Calculated properties

crystal  space group  functional  result
Ca2Pd2Zn15  R-3m  r2SCAN  bulk modulus B$_0$ 86 GPa
GdAu$_2$Si$_2$  I4/mmm  r2SCAN  magnetic moment 0.00 μ_B/atom
SrPtAs  P$\bar{6}$m2  r2SCAN  reflectance (λ = 450 nm) 32 %; reflectance (λ = 550 nm) 51 %; reflectance (λ = 633 nm) 57 %; reflectance (λ = 650 nm) 58 %
Y$_3$RuGa$_3$  C2/m  r2SCAN  4p-projected electron count per Ga site in the occupied bands 2.4; occupied Ga 4p band center relative to the Fermi level -2.01 eV
Hf$_2$TaAg  P4/mmm  r2SCAN  CIE L* 84; redness (a*) 0.00; CIELAB b* (+ yellow, − blue) 6; colour coordinate C* (CIELAB) 6
Nb12RuSn3  Pmmm  r2SCAN  CIE L* 83; redness (a*) 1; CIELAB b* (+ yellow, − blue) 5; colour coordinate C* (CIELAB) 5
C$_{10}$H$_8$CoN$_2$O$_6$V$_2$  P$\bar{1}$  r2SCAN+rVV10  average volume of nitrogen atoms by Bader partitioning 12.9 Å3; average volume of hydrogen atoms by Bader partitioning 5.7 Å3; average volume of cobalt atoms by Bader partitioning 10.0 Å3; average volume of vanadium atoms by Bader partitioning 7.7 Å3; average volume of carbon atoms by Bader partitioning 10.5 Å3; average volume of oxygen atoms by Bader partitioning 17.3 Å3
YPtZn$_{11}$  C2/m  r2SCAN  4d-projected electron count per Y site in the occupied bands 2.9; occupied Y 4d band center relative to the Fermi level -2.19 eV; 5d-projected electron count per Pt site in the occupied bands 9.3; occupied Pt 5d band center relative to the Fermi level -3.81 eV; 3d-projected electron count per Zn site in the occupied bands 10; occupied Zn 3d band center relative to the Fermi level -7.69 eV